FeIr3 (Pm-3m, No. 221), gallium-on-iron substitution (Ga(Fe)), 1 in 8 / TM / spin polarization around the Fermi energy: 24.64 %